Simulation summary

Formula & Case & Functional & Remark & Valence band maximum relative to the vacuum above [eV] & Conduction band minimum relative to the vacuum above [eV] \\
\hline
5-layer stack of WSe2 in AbA BcB CaC AcA CbC stacking & anion positions in capital letters, lowest atomic plane first & DFT-LDA & not checked against measurements & -5.142 & -4.192 \\